DFT results

| compound | space group | case | method | result |
|---|---|---|---|---|
| InGaTe2 | P-6m2 | - | HSE06@PBE | calculated band gap Eg 0.75 eV |
| GeBiSbTe4 | - | sheet | r2SCAN meta-GGA | softest optical mode frequency at q = 0 (negative if unstable) 17.19 cm^-1 |